Q: What does ωB97M-V without VV10//ωB97X-D3(BJ) give for gaseous CH2FO (name: fluoromethoxy radical)?
A: The permanent dipole moment (PDM) is 2.16 D.

Q: What does PBE0-D3(BJ) give for gaseous Al(NEt2)3?
A: The dipole moment of the molecule, μ is 0.24 D, the HOMO level is -5.81 eV, the calculated ΔE_HOMO-LUMO is 5.57 eV, the vibrational zero-point energy is 1097.0 kJ mol⁻¹, the standard entropy S° at 298 K is 647 J/(mol K) and the harmonic vibrational frequency of the most intense IR band is 1204 cm⁻¹.

Q: What does scalar-relativistic r2SCAN give for the Nb + Tc system (two neutral atoms in free space) (lowest-lying state found, taken as positive with the positive pole at Tc)?
A: The dipole moment at a separation of 0.7 Å is -2.04 D, the dipole moment at a separation of 0.8 Å is -0.55 D, the dipole moment at a separation of 0.9 Å is -1.10 D, the dipole moment at a separation of 1 Å is -1.25 D, the dipole moment at a separation of 1.1 Å is -1.04 D and the dipole moment at a separation of 1.2 Å is -0.81 D.

Q: What does PBE0-D3(BJ) give for gaseous SEt?
A: The dipole moment of the molecule, μ is 1.82 D, the HOMO level is -6.60 eV, the calculated ΔE_HOMO-LUMO is 2.87 eV, the vibrational zero-point energy is 169.8 kJ mol⁻¹, the standard entropy S° at 298 K is 283 J/(mol K) and the harmonic vibrational frequency of the most intense IR band is 3049 cm⁻¹.

Q: What does PBE0-D3(BJ) give for gaseous NbF5(PMe3)?
A: The dipole moment of the molecule, μ is 6.03 D, the HOMO level is -8.07 eV, the calculated ΔE_HOMO-LUMO is 5.78 eV, the vibrational zero-point energy is 329.6 kJ mol⁻¹, the standard entropy S° at 298 K is 518 J/(mol K) and the harmonic vibrational frequency of the most intense IR band is 663 cm⁻¹.

Q: What does ωB97M-V without VV10//ωB97X-D3(BJ) give for gaseous BiF3 (name: bismuth trifluoride)?
A: The permanent dipole moment (PDM) is 5.11 D.

Q: What does PBE0-D3(BJ) give for gaseous P(NCO)3?
A: The dipole moment of the molecule, μ is 0.61 D, the HOMO level is -7.80 eV, the calculated ΔE_HOMO-LUMO is 6.75 eV, the vibrational zero-point energy is 112.1 kJ mol⁻¹, the standard entropy S° at 298 K is 414 J/(mol K) and the harmonic vibrational frequency of the most intense IR band is 2361 cm⁻¹.

Q: What does ωB97M-V without VV10//ωB97X-D3(BJ) give for gaseous CoI(CO) (name: carbonyliodocobalt)?
A: The permanent dipole moment (PDM) is 4.16 D.

Task: estimate the PBE0-D3(BJ) result for gaseous Y(mmp)3 (mmp: 1-methoxy-2-methyl-2-propoxo).
Answer: dipole moment of the molecule, μ 2.46 D, HOMO level -6.38 eV, calculated ΔE_HOMO-LUMO 6.07 eV, vibrational zero-point energy 1250.4 kJ mol⁻¹, standard entropy S° at 298 K 766 J/(mol K) and harmonic vibrational frequency of the most intense IR band 1138 cm⁻¹

Task: estimate the scalar-relativistic r2SCAN result for an isolated pair of neutral Pd and Ag atoms (lowest electronic state found, positive if the Ag end is positive).
Answer: dipole moment at a separation of 2.4 Å 0.15 D

Q: What does scalar-relativistic r2SCAN give for an isolated pair of neutral Fe and Hf atoms (lowest electronic state found, positive if the Hf end is positive)?
A: The dipole moment at a separation of 0.7 Å is 4.41 D, the dipole moment at a separation of 0.8 Å is 0.61 D, the dipole moment at a separation of 0.9 Å is 0.75 D, the dipole moment at a separation of 1 Å is 0.74 D, the dipole moment at a separation of 1.1 Å is 0.65 D and the dipole moment at a separation of 1.2 Å is 0.52 D.

Q: What does PBE0-D3(BJ) give for gaseous SnMe3(O2CH)?
A: The dipole moment of the molecule, μ is 2.38 D, the HOMO level is -7.83 eV, the calculated ΔE_HOMO-LUMO is 7.36 eV, the vibrational zero-point energy is 345.9 kJ mol⁻¹, the standard entropy S° at 298 K is 450 J/(mol K) and the harmonic vibrational frequency of the most intense IR band is 1740 cm⁻¹.

Q: What does PBE0-D3(BJ) give for gaseous SOCl2?
A: The dipole moment of the molecule, μ is 1.38 D, the HOMO level is -8.88 eV, the calculated ΔE_HOMO-LUMO is 6.27 eV, the vibrational zero-point energy is 18.6 kJ mol⁻¹, the standard entropy S° at 298 K is 307 J/(mol K) and the harmonic vibrational frequency of the most intense IR band is 470 cm⁻¹.

Q: What does ωB97X-D3(BJ) give for gaseous Ru(NH2)(OH)F4 (remark: spin-contaminated)?
A: The electric dipole magnitude is 6.68 D.

Q: What does ωB97M-V without VV10//ωB97X-D3(BJ) give for gaseous NbO2Cl (name: chlorodioxoniobium)?
A: The permanent dipole moment (PDM) is 4.14 D.

Q: What does ωB97M-V without VV10//ωB97X-D3(BJ) give for gaseous HfMe(NMe2) (name: (dimethylamido)(methyl)hafnium) (remark: the spin-orbit correction may lower a closed shell slightly too much)?
A: The permanent dipole moment (PDM) is 1.66 D.